Calculations on ZrNbZn4 in F-43m with r2SCAN yield an electrons per atom (filled shells, Zr 4d) of 3.6, a band centre from the Fermi level (filled shells, Zr 4d) of -1.73 eV, an electrons per atom (filled shells, Nb 4d) of 4.8, a band centre from the Fermi level (filled shells, Nb 4d) of -1.55 eV, an electrons per atom (filled shells, Zn 3d) of 9.9 and a band centre from the Fermi level (filled shells, Zn 3d) of -7.41 eV.
With r2SCAN, we obtain for Bi2MgAlO6 in P21/c, no. 14 an electrons per atom (filled shells, O 2p) of 5.1 and a band centre from the Fermi level (filled shells, O 2p) of -2.97 eV.
With r2SCAN, we obtain for Sr2RhCuZn6 in Fm-3m an electrons per atom (filled shells, Rh 4d) of 8.9, a band centre from the Fermi level (filled shells, Rh 4d) of -2.76 eV, an electrons per atom (filled shells, Cu 3d) of 9.8, a band centre from the Fermi level (filled shells, Cu 3d) of -3.86 eV, an electrons per atom (filled shells, Zn 3d) of 10 and a band centre from the Fermi level (filled shells, Zn 3d) of -7.39 eV.
Calculations on Pd4CuAgAu2 in P4/mmm, no. 123 with r2SCAN yield an electrons per atom (filled shells, Pd 4d) of 9.4, a band centre from the Fermi level (filled shells, Pd 4d) of -2.14 eV, an electrons per atom (filled shells, Cu 3d) of 9.8, a band centre from the Fermi level (filled shells, Cu 3d) of -1.99 eV, an electrons per atom (filled shells, Ag 4d) of 9.8 and a band centre from the Fermi level (filled shells, Ag 4d) of -4.30 eV.
Calculations on ScTaCo2Sb2 in Pmn21, no. 31 with r2SCAN yield an electrons per atom (filled shells, Sb 5s) of 1.5, a band centre from the valence band top (filled shells, Sb 5s) of -10.20 eV, an electrons per atom (filled shells, Sb 5p) of 3.7 and a band centre from the valence band top (filled shells, Sb 5p) of -3.66 eV.
With r2SCAN, we obtain for ZnIn8Bi2 in Immm, no. 71 an electrons per atom (filled shells, Zn 3d) of 10, a band centre from the Fermi level (filled shells, Zn 3d) of -7.53 eV, an electrons per atom (filled shells, In 5s) of 1.3, a band centre from the Fermi level (filled shells, In 5s) of -4.77 eV, an electrons per atom (filled shells, In 5p) of 1.8 and a band centre from the Fermi level (filled shells, In 5p) of -3.44 eV.
With r2SCAN, we obtain for Rb2AgInF6 in Fm-3m, no. 225 an electrons per atom (filled shells, In 5p) of 0.5, a band centre from the valence band top (filled shells, In 5p) of -4.98 eV, an electrons per atom (filled shells, F 2p) of 5.7 and a band centre from the valence band top (filled shells, F 2p) of -3.86 eV.
With r2SCAN, we obtain for Sc2NiCu in Fm-3m an electrons per atom (filled shells, Sc 3d) of 2.0, a band centre from the Fermi level (filled shells, Sc 3d) of -2.03 eV, an electrons per atom (filled shells, Ni 3d) of 8.9, a band centre from the Fermi level (filled shells, Ni 3d) of -2.01 eV, an electrons per atom (filled shells, Cu 3d) of 9.7 and a band centre from the Fermi level (filled shells, Cu 3d) of -3.49 eV.
Calculations on Hf2TaFe5B2 in P4/mbm, no. 127 with r2SCAN yield an electrons per atom (filled shells, B 2p) of 2.7 and a band centre from the Fermi level (filled shells, B 2p) of -3.95 eV.
With r2SCAN+rVV10, we obtain for CsBiBeTe3 in P21/m, no. 11 an electrons per atom (filled shells, Cs 5p) of 6.0, a band centre from the valence band top (filled shells, Cs 5p) of -8.59 eV, an electrons per atom (filled shells, Bi 6s) of 2.0, a band centre from the valence band top (filled shells, Bi 6s) of -10.25 eV, an electrons per atom (filled shells, Bi 6p) of 2.5 and an electrons per atom (filled shells, Te 5s) of 1.7.
Calculations on Y3CoGa3Si2 in P-62m with r2SCAN yield an electrons per atom (filled shells, Y 4d) of 2.2, a band centre from the Fermi level (filled shells, Y 4d) of -2.77 eV, an electrons per atom (filled shells, Co 3d) of 7.9, a band centre from the Fermi level (filled shells, Co 3d) of -1.74 eV, an electrons per atom (filled shells, Ga 4s) of 1.1 and a band centre from the Fermi level (filled shells, Ga 4s) of -7.02 eV.
With r2SCAN+U, we obtain for Ni7UO2(BO4)2(BO3)2 in Pnnm, no. 58 an electrons per atom (filled shells, Ni 3d) of 8.2, a band centre from the valence band top (filled shells, Ni 3d) of -2.74 eV, an electrons per atom (filled shells, U 6d) of 1.6, a band centre from the valence band top (filled shells, U 6d) of -4.97 eV, an electrons per atom (filled shells, U 5f) of 2.4 and a band centre from the valence band top (filled shells, U 5f) of -3.07 eV.
With r2SCAN, we obtain for Ba3Pt3Zn8 in Immm, no. 71 an electrons per atom (filled shells, Ba 5p) of 6.0, a band centre from the Fermi level (filled shells, Ba 5p) of -13.86 eV, an electrons per atom (filled shells, Pt 5d) of 9.4, a band centre from the Fermi level (filled shells, Pt 5d) of -2.98 eV, an electrons per atom (filled shells, Zn 3d) of 10 and a band centre from the Fermi level (filled shells, Zn 3d) of -7.44 eV.
Calculations on V4Mn5Ru in P4/mmm, no. 123 with r2SCAN yield an electrons per atom (filled shells, V 3d) of 3.9, a band centre from the Fermi level (filled shells, V 3d) of -1.88 eV, an electrons per atom (filled shells, Mn 3d) of 5.8, a band centre from the Fermi level (filled shells, Mn 3d) of -2.46 eV, an electrons per atom (filled shells, Ru 4d) of 7.5 and a band centre from the Fermi level (filled shells, Ru 4d) of -2.66 eV.
Calculations on V5RhGe2 in P-4m2, no. 115 with r2SCAN yield an electrons per atom (filled shells, Ge 4p) of 3.2 and a band centre from the Fermi level (filled shells, Ge 4p) of -4.15 eV.
Calculations on NaInGa2Br8 in P-3, no. 147 with r2SCAN+rVV10 yield an electrons per atom (filled shells, Br 4p) of 5.4 and a band centre from the valence band top (filled shells, Br 4p) of -1.28 eV.
Calculations on RhPt3Al4 in R3, no. 146 with r2SCAN yield an electrons per atom (filled shells, Rh 4d) of 8.5, a band centre from the Fermi level (filled shells, Rh 4d) of -2.59 eV, an electrons per atom (filled shells, Pt 5d) of 9.0, a band centre from the Fermi level (filled shells, Pt 5d) of -4.05 eV, an electrons per atom (filled shells, Al 3p) of 2.1 and a band centre from the Fermi level (filled shells, Al 3p) of -4.49 eV.
Calculations on VFe4Ga in C2/m with r2SCAN yield an electrons per atom (filled shells, Ga 4p) of 2.8 and a band centre from the Fermi level (filled shells, Ga 4p) of -3.85 eV.
Calculations on YRhSb2 in P4/nmm, no. 129 with r2SCAN yield an electrons per atom (filled shells, Sb 5p) of 3.4 and a band centre from the Fermi level (filled shells, Sb 5p) of -3.53 eV.
With r2SCAN, we obtain for Ba3In2Ga2 in C2/m an electrons per atom (filled shells, Ba 5p) of 6.0, a band centre from the Fermi level (filled shells, Ba 5p) of -14.06 eV, an electrons per atom (filled shells, In 5s) of 1.5, a band centre from the Fermi level (filled shells, In 5s) of -5.04 eV, an electrons per atom (filled shells, In 5p) of 2.7 and a band centre from the Fermi level (filled shells, In 5p) of -1.26 eV.